## rutile hafnium oxide
HSE06@PBE results
computed band gap: 5.8 eV
experimental value: HfO2 (phase not stated): band gap 5.5 eV (approximate)

## PdAuSn8 [C222], (010) surface, 11.5 Å film
PBEsol results
computed band gap: 0.0 eV

## Al₆As₅P [Cm], (010) face, thickness t = 18.1 Å
HSE06@PBE results
computed band gap: 1.7 eV

## MgZnO₂ [R3m], (112̄0) face, thickness t = 8.2 Å
PBE results
computed band gap: 1.9 eV
experimental value: Mg0.5Zn0.5O (alloy): band gap 4.5 eV (film, metastable solid solution)